First-principles data

formula	symmetry	case	method	remark	result
Si(111) covered by 1 ML H (one per top Si atom)	-	etch step (*Si)3SiH + Br2(g) → (*Si)3SiBr + HBr(g) (Br2 replacing H), 1.15 nm² slab cell	rev-vdW-DF2//r2SCAN+rVV10	r2SCAN+rVV10 missed its lab check on barriers; a lower path may exist; other bonds change too; the products lie above the transition state; the saddle covers only part of the step	activation barrier (from the adsorbed state) 0.62 eV; transition-state energy (relative to the separated reactants) 0.28 eV
polar orthorhombic Hf0.5Zr0.5O2 (space group 29) with cation-site Mg at 3.12% and compensating O vacancies on 1.56% of the O sublattice	-	-1% biaxial strain relative to the polar phase's (111) plane, lowest-energy orientation for this phase, one Zr16Hf15MgO63 SQS cell	HSE06 on r2SCAN+rVV10 geometries	not checked against measurements	highest filled level relative to the polar Pca21 film's (aligned at the anions) 0.00 eV; lowest empty level relative to the polar Pca21 film's (aligned at the anions) 0.00 eV
EtSH adsorbed on bare TiN(111), ending in Ti	-	coverage 1.08 per nm², intact	r2SCAN+rVV10	the slab's magnetism is unchecked; the slab's magnetism is probably much exaggerated; at best metastable, as a reacted form is lower in r2SCAN+rVV10	deformation energy of the surface 0.01 eV; deformation energy of the adsorbate 0.05 eV; interaction energy of the deformed adsorbate and surface -2.04 eV; nonlocal dispersion term of the adsorption energy -0.33 eV
an isolated pair of neutral C and La atoms	-	lowest electronic state found, head-on collision, by centre-of-mass energy	scalar-relativistic MP2	not checked against measurements	distance of closest approach (at 1 eV) 1.449 Å; distance of closest approach (at 3 eV) 1.400 Å; distance of closest approach (at 10 eV) 1.286 Å; distance of closest approach (at 100 eV) 0.886 Å; distance of closest approach (at 300 eV) 0.653 Å; distance of closest approach (at 1000 eV) 0.4391 Å
In-Ga-O in the amorphous phase (In:Ga at. ratio 1:2)	-	Ga atom (with a share of the trapped electrons; neighbours O at 1.90, 1.92 and 1.94 Å; nearest metal Ga at 2.42 Å; 1.83 Å from the defect) at an O vacancy (charge 0; the missing O was bonded to 4 Ga; nearest metals Ga at 1.8 Å, Ga at 2.1 Å, Ga at 2.3 Å, Ga at 2.3 Å and Ga at 3.2 Å)	LAK ΔSCF on r2SCAN geometries	not checked against measurements; a learned potential made the glass	core-level Ga 2p binding-energy shift (relative to its element's mean in the defect-free film) -0.13 eV
SiH2(NEt2)2 adsorbed on bare monoclinic ZrO2(-111)	-	molecular adsorption, coverage 0.75 nm⁻²	rev-vdW-DF2//r2SCAN+rVV10	not checked against measurements	adsorption energy (negative if bound) -1.59 eV
Ruddlesden-Popper Sr3Ti2O7 with 2 Ca for Sr in 2 formula units	-	lowest arrangement found, stress-free, space group Cc, the ideal Ruddlesden-Popper cell's axes a ≤ b	r2SCAN+rVV10	this method missed its lab check; the cell is polar, so this may be a frozen ferroelectric's response	soft-mode frequency along a 159 cm-1; soft-mode frequency along b 159 cm-1; soft-mode frequency along c 258 cm-1; soft-mode share of the ionic permittivity along a 0.14; soft-mode share of the ionic permittivity along b 0.14; soft-mode share of the ionic permittivity along c 0.13
gas-phase reaction BMe(OMe)2 → BMe(OMe) + OMe	-	-	ωB97M(2)//PBE0-D3(BJ)	not checked against measurements	bond dissociation enthalpy at 298 K 562.0 kJ/mol
Sc–O bond cleavage in ScF2(H2O)-OSc(OH)2(H2O) (a cluster model of Sc2O3) by OH⁻ in aqueous solution	-	3 more waters included explicitly, 1 mol dm⁻³ etchant, proceeds by hydrolysis	LC-ωPBE-D3(BJ)/SMD//B3LYP-D4	this method missed its lab check; the change with temperature is unreliable; the metal has fewer neighbors than in many solids, so may react far more easily than its film; the metal may hold too few waters; ωB97M-V's barriers on metals are below measured ones; forms with a further bridge, which can be much lower, were left out	log10 of the Eyring rate per bond in s⁻¹ (80 °C, 1 mol/L of etchant) 5.0
polar orthorhombic Hf0.5Zr0.5O2 (space group 29) with cation-site Mn at 3.12% and compensating O vacancies on 1.56% of the O sublattice	-	stress-free, one SQS (Zr16Hf15MnO63), homogeneous switching, polar layers become spacers and spacers become polar	r²SCAN	not checked against measurements	energy of the reversed state relative to the start, with the dopants left in place 15.7 meV per formula unit; spontaneous polarization (half the charge switched along c) 48.8 μC/cm²
wurtzite GaN with Zn on 12.5% of the cation sites and Mo on 4.17% of the cation sites	-	stress-free, one quasi-random Ga40Zn6Mo2N48 cell, single domain	GGA-PBEsol	not checked against measurements; the gap is narrow, which makes responses unsure	piezoelectric constant e33 0.79 C/m²; piezoelectric constant e31 -0.42 C/m²; piezoelectric constant e15 -0.23 C/m²; piezoelectric constant e31,f of a clamped film -0.64 C/m²
cubic BN	-	H interstitial adjacent to O replacing N, charge 0, atom: N with 4 B at 1.53 to 1.59 Å, 1.9 Å from the defect	PBEsol ΔSCF on r2SCAN geometries	such values missed their lab check	core-level N 1s binding-energy shift (relative to the perfect crystal) -0.19 eV
hexagonal GaN	P63mc, no. 186	I1 stacking fault on (0001), stretched by 3% perpendicular to the plane, with the work term for that constant stress included, periodic images 51 Å apart	TASK on r2SCAN geometries	not checked against measurements	calculated band gap narrowing 0.022 eV; valence band edge relative to the perfect crystal's 0.010 eV; conduction band edge relative to the perfect crystal's -0.012 eV
4H-SiC	P63mc	vacancy of Si next to interstitial O, 4H polytype, charge +1, spin 1/2, on the hexagonal site of Si, about Cs symmetry, nucleus: C with 3 Si at 1.84 Å, with the most spin	r2SCAN on HSE06 geometries	a lower, rearranged state exists; in a test radical the isotropic part was over 25% off the all-electron value	isotropic ¹³C hyperfine coupling a 146 MHz; axial ¹³C hyperfine coupling b (A∥ = a + 2b) 63.6 MHz
the aqueous cleavage of the Si-N bond of Si(OPO(OH)2)(OH)2-NHSiH3 (a cluster model of nitride in phosphoric acid) by water (helped by H3PO4)	-	3 further explicit waters, etchant at 1 mol/L, associative path	r2SCAN-D4/SMD//B3LYP-D4	this method missed its lab check	Gibbs energy of the reactant complex relative to the separated reactants (25 °C) -15.9 kJ/mol; Gibbs energy of the first transition state relative to the separated reactants (Si-O forms, 25 °C) 5.8 kJ/mol; Gibbs energy of the first intermediate relative to the separated reactants (adduct, 25 °C) -15.3 kJ/mol; Gibbs energy of the second intermediate relative to the separated reactants (adduct, 25 °C) -19.6 kJ/mol; Gibbs energy of the third transition state relative to the separated reactants (Si-N breaks, 25 °C) -9.8 kJ/mol; Gibbs energy of the product complex relative to the separated reactants (25 °C) -80.2 kJ/mol
Ta(CH3)2Cl2 adsorbed on Al-terminated Al3Ta(110)	-	-	rev-vdW-DF2	-	shortest bond from adsorbate Ta to surface Ta 2.68 Å; shortest bond from adsorbate Ta to surface Al 2.75 Å; shortest bond from adsorbate C to surface Al 2.24 Å; shortest bond from adsorbate Cl to surface Al 2.41 Å; longest Ta-C bond length within the adsorbate 2.33 Å; Ta-Cl bond length within the adsorbate 2.52 Å